Simulation summary

Ti at the Ir(111)/TiN(111) coincidence interface with N-terminated TiN (solute coverage 1 atom per 1.02 nm², 16:13 coincidence cell, 13.9° rotation, TiN strained 0.8% and 0.8%) was studied in RPBE (remark: the same calculation in r2SCAN missed its lab check; an idealized interface, with no sites tried inside the TiN), where its free-surface minus interface segregation energy per solute atom (Rice-Wang, negative = embrittling), with the solute on the TiN fracture surface equals 0.46 eV.

Within r2SCAN with semicore states, an O atom (bonded to 3 In and 1 Ga at 1.92 to 2.40 Å) in a-In-Ga-O (cation ratio In:Ga = 2:1) (defect-free, melt-quenched sample 6) (remark: such values missed their lab check; a learned potential made the glass) is found to have an electric quadrupole coupling constant C_Q of the O-17 nucleus of 2.12 MHz.

Within r2SCAN ΔSCF on r2SCAN+rVV10 geometries, a C atom (bonded to H, 2 C and Hf; one of 10 alike) of intact adsorbed HfCp2Cl2 on Mo(110) slab with a p(2×1) array of O adatoms in threefold-coordinated hollows (½ monolayer) (surface coverage 0.89 nm⁻²) (remark: not checked against measurements; the hole is probably overscreened in this small cell) is found to have a core-level C 1s binding-energy shift (relative to C bonded to H, 2 C and Hf in gaseous HfCp2Cl2, after adding the adsorbate-free surface's work function) of -0.23 eV and a final-state (screening) part of the C 1s shift (relative to C bonded to H, 2 C and Hf in gaseous HfCp2Cl2, after adding the adsorbate-free surface's work function) of -1.45 eV.

Within r2SCAN with semicore states, an In atom (bonded to 5 O at 2.05 to 2.25 Å) in amorphous In-Zn oxide (In:Zn = 2:1) (defect-free, quenched sample 7) (remark: such values missed their lab check, which had only other elements; a learned potential made the glass) is found to have a C_Q(¹¹⁵In) of -205 MHz.

Within HSE06-D3(BJ)//r2SCAN+rVV10, the reaction O-Zr(C5H5)(NMe2)2* + H2O → O-Zr(C5H5)(NMe2)(OH)* + HNMe2 (co-reactant's ligand exchange; following O-H* + ZrCp(NMe2)3 → O-Zr(C5H5)(NMe2)2* + HNMe2; the grafted Zr is bonded to one O and one OH of the surface) on amorphous HfO₂ surface with 6.7 OH groups per square nanometer (1.19 nm² supercell) (remark: not checked against measurements; one patch of a glass that a learned potential made) is found to have a binding energy of the reactant to the surface (negative if bound) of -0.80 eV, a ΔE from infinitely separated reactants to infinitely separated products of -0.40 eV, an energy of reaction ΔEr at the most favourable site studied (reactants and products both separated) of -0.82 eV, a pre-desorption reaction energy E_rxn (vs. separated reactants) of -0.45 eV and a desorption energy E_des of the gaseous product of 0.06 eV.

Within PBEsol + Landauer transport, Mg at the (20-21)[1-210] symmetric tilt grain boundary in hcp Ru (substituting for Ru, 4.18 solute atoms per nm²) (remark: the same calculation in r2SCAN missed its lab check on pure metals' clean boundaries; may not be converged) is found to have a solute contribution to the specific grain boundary resistance of 0.324 fΩ m², a resistance-area product of 0.796 fΩ m², an average probability of electron reflection of 54.3 % and a Landauer conductance per unit area of 0.6823 ×10¹⁵ S/m².

Within RPBE//r2SCAN+rVV10, the reaction Zr* + DME(g) → Zr(DME)* (DME = 1,2-dimethoxyethane) at a top Zr atom (originally bonded to 6 F) on ZrF₄ (β polymorph), (100) surface (1.54 nm² surface cell) (remark: not checked against measurements) is found to have an energy change on ligand uptake of 0.25 eV.

Within r2SCAN ΔSCF on r2SCAN+rVV10 geometries, a Ti atom (bonded to 4 Cl, and to 2 F of the surface) of intact adsorbed TiCl4 on AlN(0001) with 3/4 ML of F (1 ML = one per top-layer Al atom) (surface coverage 1.00 nm⁻²) (remark: not checked against measurements; the slab has an unscreened polarization field; a bond of the surface opens; less sure for a transition metal in a compound) is found to have a Ti 2p3/2 CLS in the initial-state approximation, relative to Ti bonded to 4 Cl in an isolated TiCl₄ molecule of 1.33 eV.

the reaction SiH₂I* → SiH₂* + I* on Si-terminated ZrSi₂(021) (axes c < a < b) was studied in rev-vdW-DF2 (remark: not checked against measurements; a pose with a barely broken bond is lower), where its reaction energy with each species adsorbed separately equals -0.81 eV.

gaseous ZnHMe (name: hydrido(methyl)zinc) was studied in binary-encounter-Bethe (BEB) theory on Hartree-Fock orbitals with an ωB97M-V threshold (remark: this method missed its lab check), where its maximum total ionisation cross section by electron impact equals 6.42 Å².

Within PBEsol ΔSCF on HSE06 geometries, an N atom (bonded to 4 Si at 1.85 to 2.07 Å; 3.2 Å from the defect's centre; 5.5 Å into the amorphous Si3N4 from the interface at the N face (000-1) of GaN) at an N vacancy (charge +3; 3.7 Å into the amorphous Si3N4 from the interface at the Ga face (0001) of GaN) in a stack of GaN/Si₃N₄ heterostructure formed on the polar surfaces of GaN (remark: atoms' shifts narrowly missed their lab check; one small model of the interface; includes a wider rearrangement of the stack; a bond of the stack has broken; a lower structure may be missing; includes this model's interface dipole) is found to have a N 1s core-level shift (CLS) from the mean binding energy inside the GaN in the absence of the defect of 2.14 eV, an initial-state contribution to the N 1s core-level shift relative to the mean line position inside defect-free GaN of 1.78 eV and a ΔEB(N 1s), final-state component, referred to the average line inside the GaN in the defect-free structure of 0.36 eV.

Within r2SCAN meta-GGA, wz-AlN:Ga,La with 4.17% Ga and 4.17% La as percentages of all cation sites (unstressed, one Al₄₄Ga₂La₂N₄₈ SQS, uniform polarity inversion across the flat-layer hexagonal state) (remark: not checked against measurements) is found to have a polarization reversal barrier of 285.3 meV per formula unit, an energy of the switched state relative to the initial state, with the dopant sites unchanged of 1.0 meV per formula unit and a spontaneous polarization Ps (half the switched charge along c) of 131.1 μC/cm2.

Within r2SCAN meta-GGA, an O atom (bonded to 1 In, 1 Ga and 1 Zn; 3.85 Å from the defect) at interstitial H (charge +1; as a hydroxyl; nearest metals Ga at 2.2 Å, Zn at 2.4 Å, Zn at 2.6 Å, Ga at 2.9 Å and In at 2.9 Å) in amorphous indium gallium zinc oxide with an atomic ratio of In:Ga:Zn = 2:1:3 (remark: not checked against measurements; a learned potential made the glass; without the cell's charged background, about 0.2 eV higher per unit of positive charge; with the core hole its sign may differ) is found to have an O 1s BE shift (initial state only) vs. mean O BE of the defect-free film of 0.16 eV and an O 1s binding energy shift in the initial-state approximation, relative to the same atom without the defect of 0.18 eV.

Al at the Σ3 (112)[1-10] symmetric tilt grain boundary in bcc W (one solute atom per 0.74 nm²) was studied in RPBE (remark: only its sign in r2SCAN was checked against measurements), where its free-surface minus interface segregation energy per solute atom (Rice-Wang, negative = embrittling), with the most stable site on either fracture surface equals -1.11 eV.

The reaction SiH3* → SiH2* + H* (decomposition of an adsorbed fragment; the group's H moves to a surface Ga atom that is two bonds from its site, and its Si atom bonds to a surface P atom that is three or more bonds from its site) at two bonded surface atoms (Ga-SiH3 and P-H) on otherwise clean GaP(110) (1.25 nm² cell) was studied in r2SCAN+rVV10 (remark: this method missed its lab check on barriers), where its barrier height ΔE‡ equals 0.85 eV and its Ea,rev equals 0.90 eV.

Within harmonic transition-state theory on RPBE//rev-vdW-DF2, WCl* → W* + Cl* on Si-terminated tetragonal WSi₂(112) with 14.5 preadsorbed O atoms per nm² (surface cell area 1.24 nm²) (remark: the surface itself rearranges; the layer rearranges into a higher form than its reference, and a lower one may exist; the layer has a lower arrangement that the search missed; the barrier may be too high, as the path starts above the reactants' lowest state; may include a further rebuilding of the surface; no saddle, and the path may rise further) is found to have a 200 °C forward rate constant, log10(k/s⁻¹) of -0.6, a 300 °C forward rate constant, log10(k/s⁻¹) of 1.7 and a 400 °C forward rate constant, log10(k/s⁻¹) of 3.2.

Interstitial Co in diamond-cubic Ge (Fd-3m) (charge +1, 2 unpaired electrons) was studied in PBEsol (partly with r2SCAN force constants) + T-matrix (remark: not checked against measurements; leaves out scattering by the defect's spin or reorientation; the host's gap nearly or wholly closes in this functional; sensitive to a small gap between the defect's levels), where its f_res,min from the phonon scattering phase shifts, sharp or broad resonance equals 1.6 THz.

Within RPBE on rescaled r2SCAN geometries, O trapped at a vacancy of Nb in tetragonal Nb₄N₃ (niobium nitride) (I4/mmm) (lowest in energy of the symmetry-distinct Nb sites) (remark: not checked against measurements; the lowest interstitial has a host atom off its site, which may take a high barrier to reach; in the undisturbed crystal it would dissolve less, bind to vacancies more strongly and perhaps move faster) is found to have a log10 of the vacancy concentration per host atom required to trap 50% of the O at 100 °C of -18.0, a log10 of the vacancy concentration per host atom required to trap 50% of the O at 400 °C of -9.9 and a log10 of the vacancy concentration per host atom required to trap 50% of the O at 800 °C of -6.2.

an extra B atom in amorphous Ti42Si8N50 (relaxed from the largest voids, mean over sites) was studied in PBEsol on r2SCAN geometries (remark: not checked against measurements; a learned potential made the glass), where its solution energy referenced to bulk B equals -0.01 eV.

Within r2SCAN meta-GGA, a nearest-neighbor Hᵢ–Al_La pair in A-lanthanum oxide (charge +1, C1 but nearly Cs symmetry, local vibrational mode: the highest of 7, mainly a stretch of O-H) is found to have a H→D isotope shift of the defect's harmonic vibrational frequency of -974.9 cm^-1, a harmonic H/D frequency ratio with the defect's H replaced by D of 1.374 and a harmonic wavenumber shift Δν for ¹⁸O-for-¹⁶O substitution at one oxygen atom 0.97 Å from the defect's hydrogen of -11.5 cm^-1.

Within DFT (PBEsol), a SnS-type SiGeSeTe monolayer in which Si and Te sit on the upper side and Ge and Se on the lower side (structure relaxed starting from a polar configuration) (remark: not checked against measurements; another form is lower than the polar one) is found to have a cation effective charge over the full polar displacement of 7.1 e.

Within B3LYP-D4/C-PCM, aqueous H₂O₂ oxidation of Si(OH)F₂-CH₂SiH₃ at its Si-C bond (cluster model of SiC or SiCO) (3 more waters included explicitly, 1 mol dm⁻³ etchant, oxidation proceeds stepwise) (remark: this method missed its lab check) is found to have a Gibbs free energy at 25 °C of the upper point relative to the lower point (points taken from the ωB97M-V barrier) of 115.4 kJ/mol.

thermal ALD of Ni2Al3 on Al-terminated Ni2Al3(10-11) from Ni(acac)2, then Al(CH3)2Cl, then H2 (doses: 10 Pa for 2 s then 100 Pa for 10 s then 100 Pa for 10 s, with 5 s purges, acac: acetylacetonate) was studied in a mean-field microkinetic model on r2SCAN+rVV10//rev-vdW-DF2 (worse than guessing on published processes) (remark: this model missed its lab check; the precursor already loosens a ligand as it lands; the model has no sink for the precursor's carbon, so any that stays limits growth; saturation is unsure, as dense layers rebuild the surface; no growth of Ni2Al3, with solid Al2O3 favoured; that may be false, as this functional puts deposition too far uphill; not yet steady), where its net areal density of Al atoms added per cycle at 100 °C equals 0.00 atoms/nm² and its net areal density of Ni atoms added per cycle at 100 °C equals 0.00 atoms/nm².

Co(acac)3 adsorbed on Si-terminated CoSi2(111) precovered with 2.0 N(CH3)2 per nm² (1.49 nm² cell, acac: acetylacetonate) was studied in rev-vdW-DF2 (remark: this method missed its lab check on clean surfaces; it binds differently on the clean surface), where its coverage-induced change in adsorption energy from the clean surface (positive if weaker) equals -0.03 eV.

Within PBEsol + non-self-consistent spin-orbit coupling on rescaled r2SCAN geometries, a free-standing 0.74 nm diameter [2-1-10] nanowire of Re (P63/mmc) (8 atoms per repeat, 300 K, current along the wire) (remark: not checked against measurements; partly reconstructed from the ideal cut) is found to have a conductance in the ballistic limit of 6.44 G₀, a ballistic conductance per unit area of 1.18 ×10¹⁵ S/m², a bulk-normalized ballistic conductance per area of 1.21 and a relative conductivity σ/σ_bulk (constant-τ approximation, same τ for both) of 1.31.

cubic indium arsenide (F4̄3m) (one-dimensional strain normal to (111), laterally clamped) was studied in r2SCAN meta-GGA, where its bond distance r_In–As (bond with the largest elongation, ε_tensile = 0%) equals 2.646 Å, its bond distance r_In–As (bond with the largest elongation, ε_tensile = 1.2%) equals 2.664 Å, its bond distance r_In–As (bond with the largest elongation, ε_tensile = 3%) equals 2.695 Å, its bond distance r_In–As (bond with the largest elongation, ε_tensile = 6%) equals 2.752 Å, its bond distance r_In–As (bond with the largest elongation, ε_tensile = 9%) equals 2.821 Å and its bond distance r_In–As (bond with the largest elongation, ε_tensile = 12%) equals 2.906 Å.

Within DD-r2SCAN, an Al_B center in h-boron nitride (spin state with total moment 0 μB for defect charge 0 and 1 μB for defect charge -1) (remark: one charge is never the lowest (negative U); one vibration describes it poorly; from an extrapolated curve; such values missed their lab check) is found to have a Huang–Rhys S of the final charge state -1 after a vertical transition at the geometry of charge state 0 of 49.

An O atom (bonded to 1 In and 3 Zn; 3.11 Å from the defect) at an O vacancy holding one H (charge +1; as H on metal; the missing O was bonded to 1 In and 3 Zn; nearest metals Zn at 2.0 Å, In at 2.2 Å, Zn at 2.3 Å, In at 3.0 Å and Zn at 3.1 Å) in a-In-Zn-O (cation ratio In:Zn = 1:1) was studied in HSE06 on r2SCAN geometries (remark: such values missed their lab check; a learned potential made the glass; includes a lasting rearrangement of the glass), where its electric quadrupole coupling constant C_Q of the O-17 nucleus equals 2.90 MHz.

the dissociation of adsorbed SiHCl₃ into adsorbed SiCl₃ and adsorbed H on the Si-terminated (011) surface of MnP-type RhSi (b < a < c setting) precovered with 20.2 Rh per nm² (surface cell area 1.58 nm²) was studied in r2SCAN+rVV10//rev-vdW-DF2 (remark: the same calculation in rev-vdW-DF2 missed its lab check on clean surfaces' barriers; the path may rise further; only an estimate, as no saddle converged; further bonds break past the saddle), where its energy of the activated complex relative to the reactant in the gas phase equals -0.88 eV.

Within LAK on r2SCAN geometries, a Ga atom (bonded to 5 O; to 4 O without the defect; 2.53 Å from the defect) at interstitial H (charge -1; as a hydroxyl; nearest metals Zn at 2.4 Å, Ga at 2.5 Å, Zn at 2.6 Å, Ga at 2.6 Å and In at 3.1 Å) in amorphous In-Ga-Zn oxide (In:Ga:Zn = 1:4:1) (remark: such values missed their lab check; a learned potential made the glass; metals trap two of the electrons, and in HSE06 such forms are almost never as stable as charge +1; includes a lasting rearrangement of the glass) is found to have a NQCC C_Q for Ga-71 of 14.9 MHz.

A nearest-neighbor Hf_Y–Ca_Y pair in C-type yttrium oxide (charge -1, spin 1/2, on the Y site with 6 O at a mean 2.28 Å and the Y site with 6 O at a mean 2.28 Å, about C1 symmetry, nucleus: Ca with 6 O at 2.35 to 2.46 Å, part of the defect, 5.4 Å from the atom with the most spin) was studied in DD-PBE0 on HSE06 geometries, where its CQ(⁴³Ca) equals -4.24 MHz and its spin-up minus spin-down electron count in the atom's Voronoi cell equals 0.000 electrons.

A Zn atom (bonded to 3 O; to 4 O without the defect; 2.04 Å from the defect) at an O vacancy (charge 0; the missing O was bonded to 5 Zn; nearest metals Zn at 1.7 Å, Zn at 1.8 Å, Zn at 2.0 Å, Zn at 2.1 Å and Zn at 2.5 Å) in amorphous In-Zn oxide (In:Zn = 1:2) was studied in LAK on r2SCAN geometries (remark: such values missed their lab check; a learned potential made the glass; it may ionize in a larger cell), where its QCC C_Q for Zn-67 equals 27.9 MHz.